First-principles data

* Cu₂ZnSnTe₂Se₂ [C2, monoclinic], (001) surface: r2SCAN+rVV10 surface energy γ 0.5 J/m2
* Li4P2O7 [P-1]: HSE06 calculated band-gap energy 7.7 eV
* YSi₃ [I4/mmm, tetragonal], interstitial Cl (Clᵢ): r²SCAN excess volume of the cell with one added Cl atom over the pristine cell 32.5 Å3, net spin moment change of the simulation cell after inserting one chlorine atom 0.00 Bohr magnetons
* Ni: r²SCAN enthalpy of formation 0.0 eV per atom
* ordered BeSnAs₀.₅P₁.₅ [C2, monoclinic], (201̄) surface: r²SCAN (remark: may be polar) surface energy γ 1.1 J/m2
* BaHoAgS₃ [C2/m, monoclinic]: HSE06 atomic volume 25 Å3/atom
* Li₃MgMnN₃ [R3̄, rhombohedral]: r²SCAN incompressibility 91 GPa
* BiF3 [Pnma], neutral Bi vacancy, Bi-rich: r2SCAN+rVV10 ΔEf 10.4 eV
* AgCu2NbSe4 [P-42m]: the study of doping limits (r2SCAN, against HSE06's band edges) n-type doping limit below the conduction band minimum 0.53 eV, p-type Fermi level limit above Ev -0.17 eV
* Y₄Cu₂AuSb₈ [I4̄2m, tetragonal], (101) surface: r²SCAN adsorption energy of intact H₂O (r²SCAN) -1.01 eV
* BiZn₈In₇Al₈O₃₂ [C2/m, monoclinic]: r2SCANh calculated band-gap energy (incl. SOC) 2.83 eV, calculated density 5.78 g/cm³, decomposition energy ΔEd (compound minus competing phases) 107 meV atom⁻¹
* Ca3CoRhO6 [C2/c], (01-1) surface: r2SCAN+U energy of adsorption of CO at a metal or metalloid ion site -0.34 eV
* CsAlO₂ [Fd3̄m, cubic]: GGA-PBEsol net magnetization 0.0 μ_B/atom
* SrGd2BeO5 [Pna21], (011) surface: r²SCAN surface energy γ 1.2 J/m2
* In₃CrO₆ [Ia3̄, cubic]: r2SCAN+U+rVV10 calculated density 6.71 g/cm³, decomposition energy ΔEd (compound minus competing phases) 32 meV atom⁻¹
* YCl [R-3m]: r2SCAN+rVV10 (remark: the magnetic order is undecided) net magnetization 0.4 μ_B/atom
* YAl₇C₃₂N₁₆H₃₂Br₂₄ [C2, monoclinic]: HSE06 calculated band-gap energy 3.5 eV
* Ba₇Sr₈MoO₁₆ [C2/m, monoclinic]: r²SCAN calculated band-gap energy 0.9 eV
* V₂Mn₄Al₃ [P3̄m1, trigonal]: r²SCAN net magnetization 0.0 μ_B/atom
* LiCo2Ga [Fm-3m], no spin: r²SCAN calculated density 7.40 g/cm³, cohesive energy (E_coh) 3.35 eV per atom, electronic density of states at the Fermi level N(EF) 1.253 per eV per atom
* Ag16Ga8B8OS31 [P1]: r2SCANh calculated band-gap energy (incl. SOC) 2.62 eV, calculated density 4.74 g/cm³, decomposition energy ΔEd (compound minus competing phases) 49 meV atom⁻¹
* YMoO₃ [Pnma, orthorhombic], gap: HSE06, wavelength: 589, thickness: 500: r2SCAN+U with independent particles and HSE06's gap difference in optical absorption threshold between polarizations 0.07 eV, optical absorption coefficient α at 589 nm 0.00 per μm, maximum theoretical power conversion efficiency (PCE) of a solar absorber layer 500 nm thick 3.6 %, high-frequency dielectric constant ε∞ in the independent-particle approximation 5.12, Abbe no. 16.4
* RaGaAlSe₄ [P4/nbm, tetragonal]: r2SCAN+rVV10 incompressibility 31 GPa
* MgBeTe2 [I-42d]: r²SCAN minimum site-exchange energy of two unlike atoms 0.34 eV
* Au₈(AsO₄)₇(PO₄) [C2, monoclinic]: r²SCAN calculated density 6.00 g/cm³, decomposition energy ΔEd (compound minus competing phases) 1 meV atom⁻¹, cohesive energy (E_coh) 3.79 eV per atom
* ZrCuGa₂ [P4/mmm, tetragonal], (111) surface: r²SCAN surface energy γ 1.7 J/m2
* CaAlTaO5 [C2/c]: GGA-PBEsol weighted surface energy of the Wulff shape 1.08 J/m2, Wulff area fraction of the main facet family 41 %, ECS flatness 1.14, Wulff shape elongation 1.13, sphericity of the Wulff shape 0.90, formation energy at a particle size of 5 nm -2.982 eV per atom
* Nb3AlC2 [P63/mmc], (10-10) surface: LDA surface energy γ 2.5 J/m2
* chalcopyrite AuInTe₂, (101) surface: r²SCAN (remark: on the Au side of (101), next to Au) H₂ dissociation barrier starting from the gas-phase molecule at the r2SCAN level 0.805 eV, transition-state (TS) energy for H₂ splitting at the r2SCAN level 0.80 eV, r²SCAN co-adsorption energy of adjacent H₂ fragments 0.63 eV
* CeSn3O8 [Immm]: HSE06 atomic volume 13 Å3/atom
* Zr₃₆VGe₁₇N₁₈ [P6̄m2, hexagonal]: r²SCAN G-modulus 82 GPa, Young's modulus (Y) 211 GPa
* Pb8Zr4Ti3GeO24 [I4mm], (105) surface: r²SCAN surface energy γ 0.9 J/m2